First-principles data

Au3Ag5 (I-4m2, No. 119)
functional: DFT (PBEsol)
min. optical phonon freq. at Γ (imag. as negative): 68.56 cm-1